Calculated properties

Si(110)/SiO2 system, Si dangling bond (backed by three Si, a centre of the Pb family) near the interface, 0.8 Å into the Si from interface 2, total charge 0, reaction: Si• + H2 → Si-H + H by HSE06 (remark: one path at one site in one model; the released atom ends up bonded, not free; this method missed its lab check) -> energy of the reaction-path starting point relative to the neutral dangling bond and H2 at infinite separation 0.23 eV, apparent reaction barrier measured from the isolated neutral dangling bond and gaseous H2 1.24 eV, FS energy referenced to the separated reactants, neutral dangling bond and gas-phase H2 0.89 eV, energy of the separated products relative to the separated reactants 1.23 eV
a C dangling bond (backed by three Si, a C adatom over a second-layer C) near the interface of nitrided SiO2 on the polar faces of 4H-SiC, 0.5 Å into the amorphous SiO2 from interface 1, the Si face, (0001), of 4H-SiC against nitrided SiO2, total charge 0, reaction: C• + H2 → C-H + H by HISS (remark: one path at one site in one model; the same calculation in HSE06 missed its lab check) -> energy of the reaction-path starting point relative to the neutral dangling bond and H2 at infinite separation 0.03 eV, apparent reaction barrier measured from the isolated neutral dangling bond and gaseous H2 0.43 eV, FS energy referenced to the separated reactants, neutral dangling bond and gas-phase H2 -0.10 eV, energy of the separated products relative to the separated reactants -0.14 eV